First-principles data

r2SCAN+rVV10 gives one triplet O2 molecule in vitreous Zr2Al2O7 (at one cell's bottleneck, in a ring of 3 Al, 3 Zr and 6 O atoms, centred 0.66 Å from the nearest atom of the undisturbed glass, closest contact O to Zr 2.18 Å, at the transition state) (remark: a learned potential made the glass; bonds of the glass change; the search can miss sites where the gas takes an electron or reacts; for the intact gas, which may also react with the glass) a total Bader charge of the molecule of -0.29 e, a spin moment on the molecule normalized to the free-molecule value of 0.84, a molecular bond length d of 1.273 Å, a maximum displacement d_max of any glass atom of 2.19 Å, a ΔE_strain of the amorphous host of 2.19 eV and a residual strain energy after gas removal of 0.82 eV.
r2SCAN+rVV10 predicts that one triplet O2 molecule in vitreous TiO2 (at one cell's bottleneck, in a ring of 6 Ti and 6 O atoms, centred 1.53 Å from the nearest atom of the undisturbed glass, closest contact O to O 2.27 Å, at the transition state) (remark: a learned potential made the glass; bonds of the glass change; the search can miss sites where the gas takes an electron or reacts; a lower path may be missing) has a total Bader charge of the molecule of -0.26 e, a spin moment on the molecule normalized to the free-molecule value of 0.84, a molecular bond length d of 1.245 Å, a maximum displacement d_max of any glass atom of 0.93 Å and a ΔE_strain of the amorphous host of 1.76 eV.
r2SCAN+rVV10 gives one CO molecule in vitreous As2Se3 (at the saddle point of the hop through one cell's limiting aperture, centered 2.23 Å from the closest atom of the undeformed glass, nearest contact C–Se 3.00 Å) (remark: a learned potential made the glass; a lower path may be missing) a total Bader charge of the molecule of -0.10 e, a molecular bond length d of 1.141 Å, a maximum displacement d_max of any glass atom of 2.30 Å and a ΔE_strain of the amorphous host of 0.73 eV.
r2SCAN+rVV10 gives one CO2 molecule in a-C:H (36 at.% H, C96H54) (at one cell's bottleneck, in a ring of 23 C atoms, centred 1.52 Å from the nearest atom of the undisturbed glass, closest contact O to H 1.83 Å, at the transition state) (remark: the glass is a bond-switching model; for the intact gas, which may also react with the glass) a total Bader charge of the molecule of -0.08 e, a maximum bond length in the molecule of 1.167 Å, a maximum displacement d_max of any glass atom of 0.68 Å and a ΔE_strain of the amorphous host of 0.69 eV.